Computed values

cubic BiAuZr6 [Pm-3] | r2SCAN (remark: metallic, and in good metals electrons carry most of the heat) | bulk over shear modulus: 1.87 | longitudinal sound speed: 4.62 km/s | transverse sound speed: 2.58 km/s | mean sound speed: 2.87 km/s | Debye temperature: 306 K | minimum lattice thermal conductivity: 0.69 W/(m K)